Computed values

B2GP-PLYP-D3(BJ)//ωB97X-D3(BJ) predicts that the gas-phase dissociative electron attachment e⁻ + SnCl2(OiPr) → SnCl(OiPr)⁻ + Cl (remark: not checked against measurements) has a reaction threshold energy from thermochemistry at 0 K of 0.65 eV. B2GP-PLYP-D3(BJ)//ωB97X-D3(BJ) gives F⁻ formation from gaseous FeF2 by electron-induced ion-pair dissociation, leaving FeF⁺ (remark: not checked against measurements) a reaction threshold energy from thermochemistry at 0 K of 10.55 eV. PBE0-D3(BJ)//ωB97X-D3(BJ) predicts that Cl⁻ formation from gaseous ScCl2(SH) by electron-induced ion-pair dissociation, leaving ScCl(SH)⁺ (remark: not checked against measurements) has a reaction threshold energy from thermochemistry at 0 K of 8.48 eV. ωB97M-V//ωB97X-D3(BJ) gives the ionizing collision of an electron with a free SiF3(OAc) molecule producing SiF2(OAc) + F⁺ + 2e (remark: not checked against measurements) a reaction threshold energy from thermochemistry at 0 K of 24.44 eV. r2SCAN-D4//ωB97X-D3(BJ) predicts that electron-impact cracking of InF(NH2) gas to In(NH2)⁺ + F + 2e⁻ (remark: not checked against measurements) has a reaction threshold energy from thermochemistry at 0 K of 11.20 eV. ωB97M-V//ωB97X-D3(BJ) predicts that the gas-phase dissociative electron attachment e⁻ + RuMeF2 → RuMeF⁻ + F (remark: not checked against measurements; a structure keeps a stray imaginary mode) has a reaction threshold energy from thermochemistry at 0 K of 2.82 eV. r2SCAN-D4//ωB97X-D3(BJ) gives F atom loss on electron ionization of gaseous TiH2F2 leaving a rearranged TiH2F⁺ cation and 2 free electrons (remark: not checked against measurements) a reaction threshold energy from thermochemistry at 0 K of 13.96 eV. CCSD(T)//ωB97X-D3(BJ) predicts that the gas-phase ion-pair formation e⁻ + EtOH → C2H5⁺ + OH⁻ + e⁻ (parent molecule: ethanol) (remark: not checked against measurements) has a reaction threshold energy from thermochemistry at 0 K of 10.27 eV.